Computed values

At the ωB97M-V/SMD//B3LYP-D4 level, the reaction of H3O⁺(aq) with the SnO2 model cluster Sn(OH)3-OSn(OH)3 that hydrolyzes the Sn–O bond (extra explicit H2O: 6, etchant: 1 mol/L, reaction type: hydrolysis) (remark: this method missed its lab check; the metal has fewer neighbors than in many solids, so may react far more easily than its film; the metal may hold too few waters; ωB97M-V's barriers on metals are below measured ones; forms with a further bridge, which can be much lower, were left out) shows a gas-phase electronic part of the Gibbs energy barrier at 25 °C of 98.4 kJ/mol, a continuum solvation part of the Gibbs energy barrier at 25 °C of -54.0 kJ/mol, a zero-point part of the Gibbs energy barrier at 25 °C of -1.0 kJ/mol, a thermal enthalpy part of the Gibbs energy barrier at 25 °C of -0.4 kJ/mol and an entropic (-TΔS) part of the Gibbs energy barrier at 25 °C of -0.4 kJ/mol. At the ωB97M-V/SMD//B3LYP-D4 level, silicon–oxygen bond hydrolysis by H2O(l) in hydrogen silsesquioxane modeled as the SiH(OSiH3)2–OSiH3 cluster (microsolvated by 3 additional waters, in pure water, associative channel) (remark: this method missed its lab check) shows a gas-phase electronic part of the Gibbs energy barrier at 25 °C of 24.1 kJ/mol, a continuum solvation part of the Gibbs energy barrier at 25 °C of -4.7 kJ/mol, a zero-point part of the Gibbs energy barrier at 25 °C of 12.5 kJ/mol, a thermal enthalpy part of the Gibbs energy barrier at 25 °C of -5.8 kJ/mol and an entropic (-TΔS) part of the Gibbs energy barrier at 25 °C of 59.9 kJ/mol. At the ωB97M-V/SMD//B3LYP-D4 level, the cleavage of the Si–Ge bond by aqueous HF2⁻ in the Si(GeH3)(OH)2-GeH3 cluster model of SiGe (no further explicit waters, etchant at 1 mol/L, associative path) (remark: this method missed its lab check; with so few waters the separated reactants lie too high, so the etchant seems too reactive; ωB97M-V's barriers for Ge and SiGe are far above those from measured etch rates) shows a gas-phase electronic part of the Gibbs energy barrier at 25 °C of 55.5 kJ/mol, a continuum solvation part of the Gibbs energy barrier at 25 °C of -22.2 kJ/mol, a zero-point part of the Gibbs energy barrier at 25 °C of 0.6 kJ/mol, a thermal enthalpy part of the Gibbs energy barrier at 25 °C of -0.3 kJ/mol and an entropic (-TΔS) part of the Gibbs energy barrier at 25 °C of 1.6 kJ/mol. At the ωB97M-V/SMD//B3LYP-D4 level, the aqueous-phase reaction of F⁻/NH4⁺ with the low-k OSG model cluster SiF3–CH3 that breaks the Si–C bond (extra explicit H2O: 3, etchant: 1 mol/L, preassociated, mechanism: associative) (remark: this method missed its lab check) shows a gas-phase electronic part of the Gibbs energy barrier at 25 °C of 202.8 kJ/mol, a continuum solvation part of the Gibbs energy barrier at 25 °C of -75.9 kJ/mol, a zero-point part of the Gibbs energy barrier at 25 °C of -7.5 kJ/mol, a thermal enthalpy part of the Gibbs energy barrier at 25 °C of -5.2 kJ/mol and an entropic (-TΔS) part of the Gibbs energy barrier at 25 °C of 13.5 kJ/mol.